Simulation summary

CsCl-type LuIr, after r2SCAN structural relaxation
functional: PBEsol + Boltzmann transport with a constant mean free path
remark: the same calculation in r2SCAN missed its lab check; the mean Hall coefficient's sign depends on the scattering that is assumed
295 K ordinary Hall coeff. (low field, − for electrons, + for holes): -0.501 ×10⁻¹⁰ m³/C

hexagonal SrHg3 (P6_3/mmc, hexagonal), after r2SCAN structural relaxation
functional: r2SCAN + Boltzmann transport with a constant relaxation time
remark: this method missed its lab check on Hall coefficients for a constant mean free path; a component's sign depends on the scattering that is assumed
low-field ordinary Hall constant at 295 K for a field applied along the a direction (positive if hole-like): -2.88 ×10⁻¹⁰ m³/C
R_H (ordinary, B → 0, B ∥ c, T = 295 K, negative if electron-like): -0.101 ×10⁻¹⁰ m³/C
ordinary R_H at 295 K (low-field limit, directional average, negative if electron-like): -1.95 ×10⁻¹⁰ m³/C

rhombohedral ordered Na0.5Li2.5Sn2 (R3m, rhombohedral), after r2SCAN structural relaxation
functional: PBEsol + Boltzmann transport with a constant relaxation time
remark: the same calculation in r2SCAN missed its lab check on Hall coefficients for a constant mean free path
low-field ordinary Hall constant at 295 K for a field applied along the a direction (positive if hole-like): -9.59 ×10⁻¹⁰ m³/C
R_H (ordinary, B → 0, B ∥ c, T = 295 K, negative if electron-like): -8.01 ×10⁻¹⁰ m³/C
ordinary R_H at 295 K (low-field limit, directional average, negative if electron-like): -9.06 ×10⁻¹⁰ m³/C

Ca2Cu (Pnma), r2SCAN structure, axes b < a < c
functional: r2SCAN + Boltzmann transport with a constant relaxation time
remark: this method missed its lab check on Hall coefficients for a constant mean free path; without dispersion, so weakly bound layers or chains may lie too far apart
low-field ordinary Hall constant at 295 K for a field applied along the a direction (positive if hole-like): -1.32 ×10⁻¹⁰ m³/C
initial slope dρ_H/dB of the ordinary Hall resistivity for B ∥ b at 295 K (negative if electron-like): 0.805 ×10⁻¹⁰ m³/C
R_H (ordinary, B → 0, B ∥ c, T = 295 K, negative if electron-like): 1.39 ×10⁻¹⁰ m³/C
ordinary R_H at 295 K (low-field limit, directional average, negative if electron-like): 0.293 ×10⁻¹⁰ m³/C

beta-tungsten diphosphide, r2SCAN-relaxed structure, a < c < b
functional: PBEsol + Boltzmann transport with a constant mean free path
remark: the same calculation in r2SCAN missed its lab check; a component's sign depends on the scattering that is assumed; so anisotropic that a polycrystal's value can lie far from the mean
low-field ordinary Hall constant at 295 K for a field applied along the a direction (positive if hole-like): -5.81 ×10⁻¹⁰ m³/C
initial slope dρ_H/dB of the ordinary Hall resistivity for B ∥ b at 295 K (negative if electron-like): 3.64 ×10⁻¹⁰ m³/C
R_H (ordinary, B → 0, B ∥ c, T = 295 K, negative if electron-like): -17.6 ×10⁻¹⁰ m³/C
ordinary R_H at 295 K (low-field limit, directional average, negative if electron-like): -6.59 ×10⁻¹⁰ m³/C

orthorhombic SrPd4B (Pnma, orthorhombic), structure optimized with r2SCAN, axes chosen so that c > a > b
functional: PBEsol + Boltzmann transport with a constant mean free path
remark: the same calculation in r2SCAN missed its lab check; the mean Hall coefficient's sign depends on the scattering that is assumed; so anisotropic that a polycrystal's value can lie far from the mean
low-field ordinary Hall constant at 295 K for a field applied along the a direction (positive if hole-like): 9.25 ×10⁻¹⁰ m³/C
initial slope dρ_H/dB of the ordinary Hall resistivity for B ∥ b at 295 K (negative if electron-like): -0.909 ×10⁻¹⁰ m³/C
R_H (ordinary, B → 0, B ∥ c, T = 295 K, negative if electron-like): -6.76 ×10⁻¹⁰ m³/C
ordinary R_H at 295 K (low-field limit, directional average, negative if electron-like): 0.528 ×10⁻¹⁰ m³/C

B2 ScCd (Pm-3m), r2SCAN structure
functional: r2SCAN with spin–orbit coupling + Boltzmann transport with a constant mean free path
remark: the same calculation in r2SCAN missed its lab check
295 K ordinary Hall coeff. (low field, − for electrons, + for holes): 1.35 ×10⁻¹⁰ m³/C

cubic Ca6Ag16N (Im-3m, cubic), after r2SCAN structural relaxation
functional: r2SCAN with spin–orbit coupling + Boltzmann transport with a constant mean free path
remark: the same calculation in r2SCAN missed its lab check; the mean Hall coefficient's sign depends on the scattering that is assumed
295 K ordinary Hall coeff. (low field, − for electrons, + for holes): 11.9 ×10⁻¹⁰ m³/C

CdMo6Se8 (R-3), r2SCAN structure
functional: r2SCAN with spin–orbit coupling + Boltzmann transport with a constant mean free path
remark: the same calculation in r2SCAN missed its lab check
low-field ordinary Hall constant at 295 K for a field applied along the a direction (positive if hole-like): 10.8 ×10⁻¹⁰ m³/C
R_H (ordinary, B → 0, B ∥ c, T = 295 K, negative if electron-like): 8.25 ×10⁻¹⁰ m³/C
ordinary R_H at 295 K (low-field limit, directional average, negative if electron-like): 9.93 ×10⁻¹⁰ m³/C

ScRe2O6 (P21/c), r2SCAN structure, axes b < c < a
functional: r2SCAN with spin–orbit coupling + Boltzmann transport with a constant mean free path
remark: the same calculation in r2SCAN missed its lab check; so anisotropic that a polycrystal's value can lie far from the mean
ordinary R_H at 295 K (low-field limit, directional average, negative if electron-like): -7.95 ×10⁻¹⁰ m³/C

hexagonal TiOsP (P-62m, hexagonal), after r2SCAN structural relaxation
functional: r2SCAN + Boltzmann transport with a constant mean free path
remark: this method missed its lab check; a component's sign depends on the scattering that is assumed; so anisotropic that a polycrystal's value can lie far from the mean
low-field ordinary Hall constant at 295 K for a field applied along the a direction (positive if hole-like): 1.03 ×10⁻¹⁰ m³/C
R_H (ordinary, B → 0, B ∥ c, T = 295 K, negative if electron-like): 9.47 ×10⁻¹⁰ m³/C
ordinary R_H at 295 K (low-field limit, directional average, negative if electron-like): 3.84 ×10⁻¹⁰ m³/C

Chevrel phase LuMo6S8, after r2SCAN structural relaxation
functional: HSE06 + Boltzmann transport with a constant relaxation time
remark: the same calculation in r2SCAN missed its lab check on Hall coefficients for a constant mean free path; so anisotropic that a polycrystal's value can lie far from the mean
low-field ordinary Hall constant at 295 K for a field applied along the a direction (positive if hole-like): 14.4 ×10⁻¹⁰ m³/C
R_H (ordinary, B → 0, B ∥ c, T = 295 K, negative if electron-like): 48.7 ×10⁻¹⁰ m³/C
ordinary R_H at 295 K (low-field limit, directional average, negative if electron-like): 25.8 ×10⁻¹⁰ m³/C